DFT results

compound  symmetry  theory  result
C4H6CdClN3O3S  P-1  r2SCAN+rVV10  linear pressure coefficient of E_g -49.3 meV/GPa; theoretical derivative of the band gap with respect to ln V 1.32 eV; theoretical volume deformation potential of the minimum direct band gap 1.36 eV; bulk modulus 26.9 GPa
Sc6GaSb2  P-62m  DFT (r2SCAN)  plasma frequency 1.66 eV; Fermi velocity v_F (rms) 1.98 ×10⁵ m/s; product of resistivity and mean free path 40.1 ×10⁻¹⁶ Ω m²; minimum unscreened plasma frequency 1.27 eV; highest plasma frequency ω_p in any direction 2.25 eV; ρλ along the most favorable axis 23.6 ×10⁻¹⁶ Ω m²
Sc2NiPt3Si4  No. 115  DFT (r2SCAN)  Fermi-level density of states 0.46 per eV per atom
KYCdSe3  Cmcm  r2SCAN+rVV10  electron DOS effective mass 0.36 m_0; effective density of states in the conduction band at 300 K 5.5e+18 cm⁻³; energy separation to the next conduction band 0.26 eV; m_h* 1.1 m_0; effective hole mass for density of states calculations 1.8 m_0; 300 K effective density of valence-band states N_V 5.9e+19 cm⁻³
Y2ScAg  No. 99  DFT (r2SCAN)  largest spin magnetic moment in an atom-centered sphere 0.21 Bohr magnetons
GeSi15  P-1  DFT (r2SCAN)  r²SCAN bandgap excluding SOC 0.76 eV
Ti2As  No. 62  DFT (r2SCAN)  formation energy -0.9 eV per atom
rock-salt protactinium nitride  -  DFT (r2SCAN)  interband ε_2 at 0.5 eV 13; interband ε_2 at 0.75 eV 20; interband ε_2 at 1 eV 16; interband ε_2 at 1.25 eV 14; interband ε_2 at 1.5 eV 14; interband ε_2 at 2 eV 13
Sc7AsS5  No. 63  DFT (r2SCAN)  avg. Bader charge (Sc) 1.49 e; avg. Bader charge (As) -2.14 e; avg. Bader charge (S) -1.66 e
C11H15FN2O5  No. 5  r2SCAN with spin–orbit coupling  energy separation of the spin-split valence bands 0.00 meV; magnitude of the conduction-band spin splitting 0.00 meV
Ba3BiN  P63/mmc  r2SCAN+rVV10  shear elastic modulus 16.8 GPa; elastic modulus (E) 42.3 GPa; Poisson coefficient 0.26; density 6.30 g/cm^3; bulk modulus 29.1 GPa; universal elastic anisotropy index 2.0
NbPtGe  No. 189  DFT (r2SCAN)  avg. Bader charge (Nb) 1.25 e; avg. Bader charge (Pt) -1.09 e; avg. Bader charge (Ge) -0.16 e